| Crystal | Case | Functional | Remark | log10 uptake-rate ratio, Ru(0001) over SiOCH, at 150 °C (lower bound) | log10 uptake-rate ratio, Ru(0001) over SiOCH, at 250 °C (lower bound) | log10 uptake-rate ratio, Ru(0001) over SiOCH, at 350 °C (lower bound) | Upper limit of log10(R_Ru(0001)/R_SiOCH) for uptake at 150 °C | Upper limit of log10(R_Ru(0001)/R_SiOCH) for uptake at 250 °C | Upper limit of log10(R_Ru(0001)/R_SiOCH) for uptake at 350 °C |
|---|---|---|---|---|---|---|---|---|---|
| pristine Ru(0001) against a methylated amorphous SiO2 model of SiOCH bearing 2.8 Si-CH3 and 1.4 OH groups per nm² | initial uptake of (1,3-cyclohexadiene)(p-cymene)ruthenium after the inhibitor acetylacetone (enol) (100 Pa; a layer with a one-molecule gap in each cell wherever it stays), under 10 Pa of precursor | transition-state theory on optB88-vdW//r2SCAN+rVV10 (no better than guessing on published processes) | r2SCAN+rVV10 missed its lab check on sticking probabilities; first steps on ideal surfaces, not a film's selectivity; one patch of a glass that a learned potential made; the limits are for a further step that takes 1 s or no time; the slab may have a lower form; this approach missed its lab check on selectivity; uptake on Ru(0001) is rough; uptake on SiOCH may be too low | 1.1 | 0.9 | 0.9 | 6.7 | 8.0 | 8.9 |